Q: What does HSE06+rVV10 on r2SCAN+rVV10 geometries give for one V atom on free-standing monolayer 1H-MoS2 with three empty S columns about one ring (remark: not checked against measurements; leaving the opening costs more)?
A: The penetration barrier through the sheet from the landing site is 1.45 eV.

Task: estimate the r2SCAN+rVV10 result for individual Cs atom on a free-standing 1H-WSe₂ monolayer in which O occupies one Se site of the upper Se plane (remark: not checked against measurements).
Answer: through-layer migration barrier for an atom landing on the upper face, relative to its landing site 10.92 eV and penetration barrier from below, relative to the landing site 10.30 eV

Q: What does rev-vdW-DF2 on r2SCAN+rVV10 geometries give for one Ir atom on free-standing monolayer 1T-TiS2 with one S vacancy in the upper face (remark: not checked against measurements)?
A: The through-layer migration barrier for an atom landing on the upper face, relative to its landing site is 0.90 eV.

Q: What does rev-vdW-DF2 on r2SCAN+rVV10 geometries give for one strontium atom on an unsupported InSe monolayer with one selenium vacancy on the upper side (remark: not checked against measurements; a trap on the path costs more to leave; leaving the opening costs more)?
A: The through-layer migration barrier for an atom landing on the upper face, relative to its landing site is 0.74 eV and the penetration barrier from below, relative to the landing site is 1.36 eV.